Task: estimate the r2SCAN result for In2Ga6AsPSb6 (Imm2).
Answer: average volume per atom 28.4 Å^3/atom

Q: What does r2SCAN give for a vanadium-for-chromium substitution (site 2 of 4) in trigonal Ta3WCr8 (P3m1) (1 in every 24 substituted)?
A: The near-Fermi-level density of states (DOS, window half-width ≈ 0.4 eV) is 0.996 states/eV per atom.